Computed values

r²SCAN+rVV10 gives Sn<sub>5</sub>PTe<sub>4</sub> in Imm2, No. 44 a wavelength at the reflectance minimum of 480 nm and a reflectivity at the bottom of the spectral dip of 63 %.